We ran LDA on a neutral S-site vacancy in 2H-molybdenum(IV) sulfide (Mo-rich chemical potentials, 24 atoms per supercell, biaxial ε∥ = +0.75% in (0001)) and found that its formation energy is 2.0 eV.
We ran GFN1-xTB (tight binding) on a neutral lattice vacancy in face-centered cubic platinum (27-atom cell, chemical potentials of the pure elements) and found that its formation energy is -0.3 eV. Experiment gives Pt (fcc, Fm-3m) a vacancy formation energy of 1.51 eV.
When neutral antisite Zr on the Ti sublattice in trigonal strontium zirconium titanium oxide Sr3ZrTi2O9 (space group P-3m1) (30-atom cell, chemical potentials of the pure elements) is calculated with MACE-MPA-0 (machine-learned potential), the formation energy is 0.0 eV.
We ran PBE on a neutral Si-site vacancy (site 5 of 7) in triclinic SnSi7Ge8 (space group P1) (32-atom cell, chemical potentials of the pure elements) (remark: doubtful) and found that its formation energy is 2.5 eV.
When a neutral Hg-site vacancy in CsCl-type MnHg (space group Pm-3m) (supercell size: 32 atoms, chemical potential limit: Mn-rich) is calculated with MACE-MPA-0 (machine-learned potential), the formation energy is 1.5 eV.
We ran PBE on neutral Cu at an interstitial site in α-trimagnesium diantimonide (supercell size: 30 atoms, chemical potential limit: Sb-rich) and found that its formation energy is 0.8 eV.
We ran r2SCAN+rVV10 on a neutral H interstitial in FeNbS4 (space group P-6m2) (24-atom cell, from the pure elements) (remark: doubtful) and found that its formation energy is 1.3 eV.
When a neutral Ga interstitial in zinc-blende gallium monoarsenide (supercell size: 54 atoms, chemical potential limit: As-rich) is calculated with PBE+D3(BJ) (remark: doubtful: it includes the strain energy of another functional's geometry), the formation energy is 2.9 eV.
When a neutral O-site vacancy in tetragonal argentous oxide (space group P42/nnm) (Ag-rich chemical potentials, 24 atoms per supercell, biaxial ε∥ = +1.5% in (001)) is calculated with PBEsol, the formation energy is 0.4 eV.
We ran MACE-MPA-0 (machine-learned potential) on a neutral Si-site vacancy (site 2 of 2) in monoclinic GeSi3O8 (space group P2/m) (48-atom cell, chemical potentials of the pure elements) and found that its formation energy is 13.2 eV.
We ran optB88-vdW on a neutral Si-site vacancy in FeB-type hafnium monosilicide (supercell size: 32 atoms, chemical potential limit: Hf-rich) (remark: doubtful: it includes the strain energy of another functional's geometry) and found that its formation energy is 0.9 eV.
When a neutral H interstitial in D022 VNi3 (space group I4/mmm) (36-atom cell, Ni-rich) is calculated with PBE, the formation energy is 0.1 eV.